Calculated properties

Within PBEsol+DMFT, BeMnS₂ (beryllium manganese sulfide) (I4̄2d, tetragonal) (P = 4.5 GPa) is found to have a highest long-lived on-site d-electron moment in the paramagnetic (PM) phase of 4.733 μ_B and a largest instantaneous d-electron local moment of 4.761 μ_B.
Within PBEsol+DMFT, Cr₂FePtNi₂ intermetallic (P4mm, tetragonal) is found to have a highest long-lived on-site d-electron moment in the paramagnetic (PM) phase of 2.219 μ_B and a largest instantaneous d-electron local moment of 2.571 μ_B.
Ni₂Pt intermetallic (P3̄m1, trigonal) was studied in PBEsol+DMFT, where its highest long-lived on-site d-electron moment in the paramagnetic (PM) phase equals 0.425 μ_B, its largest instantaneous d-electron local moment equals 1.054 μ_B and its quasiparticle mass renormalisation equals 2.366.
Be₅Fe intermetallic (F4̄3m, cubic) (+3% uniaxial deformation along [001], cell otherwise fixed) was studied in PBEsol+DMFT, where its highest long-lived on-site d-electron moment in the paramagnetic (PM) phase equals 0.891 μ_B, its largest instantaneous d-electron local moment equals 1.792 μ_B and its quasiparticle mass renormalisation equals 1.916.
CuNa₂SbS₄ (Amm2, orthorhombic) was studied in PBEsol+DMFT, where its highest long-lived on-site d-electron moment in the paramagnetic (PM) phase equals 0.062 μ_B, its largest instantaneous d-electron local moment equals 0.421 μ_B and its quasiparticle mass renormalisation equals 1.019.
Within PBEsol+DMFT, calcium metavanadate (CaV₂O₆) (C2/m, monoclinic) ((001)-plane biaxial strain: +2.4%) is found to have a highest long-lived on-site d-electron moment in the paramagnetic (PM) phase of 0.041 μ_B and a largest instantaneous d-electron local moment of 1.464 μ_B.
Mn₂Co₃Al intermetallic (Cmmm, orthorhombic) (+1% strain applied along the [001] axis) was studied in PBEsol+DMFT, where its highest long-lived on-site d-electron moment in the paramagnetic (PM) phase equals 3.152 μ_B and its largest instantaneous d-electron local moment equals 3.397 μ_B.
In3TiSn2O6 (C2/m) (C2/m order with 67% unlike pairs) was studied in PBEsol+DMFT, where its highest long-lived on-site d-electron moment in the paramagnetic (PM) phase equals 0.579 μ_B, its largest instantaneous d-electron local moment equals 1.437 μ_B and its quasiparticle mass renormalisation equals 1.790.
Within PBEsol+DMFT, MnRh₅Ag₂ intermetallic (I4/mmm, tetragonal) (remark: not the ground state) is found to have a highest long-lived on-site d-electron moment in the paramagnetic (PM) phase of 3.033 μ_B and a largest instantaneous d-electron local moment of 3.373 μ_B.
Within PBEsol+DMFT, Ti₅Co₆Cu intermetallic (Immm, orthorhombic) is found to have a highest long-lived on-site d-electron moment in the paramagnetic (PM) phase of 0.271 μ_B, a largest instantaneous d-electron local moment of 1.616 μ_B and a quasiparticle mass renormalisation of 1.421.
Within PBEsol+DMFT, Mn₂LaSi₂N (Cmmm, orthorhombic) (-1% strain applied along the [100] axis) is found to have a highest long-lived on-site d-electron moment in the paramagnetic (PM) phase of 1.937 μ_B and a largest instantaneous d-electron local moment of 2.566 μ_B.
NbSrPO₂ (P4/mmm, tetragonal) was studied in PBEsol+DMFT, where its highest long-lived on-site d-electron moment in the paramagnetic (PM) phase equals 0.053 μ_B and its largest instantaneous d-electron local moment equals 1.489 μ_B.
Within PBEsol+DMFT, Ga₂CoIr₂FeZr₂ (P4̄m2, tetragonal) is found to have a highest long-lived on-site d-electron moment in the paramagnetic (PM) phase of 0.640 μ_B, a largest instantaneous d-electron local moment of 1.757 μ_B and a quasiparticle mass renormalisation of 1.923.
Within PBEsol+DMFT, Pt₁₀NiPd intermetallic (P2/m, monoclinic) is found to have a highest long-lived on-site d-electron moment in the paramagnetic (PM) phase of 0.414 μ_B, a largest instantaneous d-electron local moment of 1.056 μ_B and a quasiparticle mass renormalisation of 1.206.
HfTiSe2Te2 (P-3m1) was studied in PBEsol+DMFT, where its highest long-lived on-site d-electron moment in the paramagnetic (PM) phase equals 0.132 μ_B, its largest instantaneous d-electron local moment equals 1.453 μ_B and its quasiparticle mass renormalisation equals 1.102.
Within PBEsol+DMFT, defect chalcopyrite manganese gallium selenide (+0.5% strain applied along the [001] axis) is found to have a highest long-lived on-site d-electron moment in the paramagnetic (PM) phase of 4.809 μ_B and a largest instantaneous d-electron local moment of 4.830 μ_B.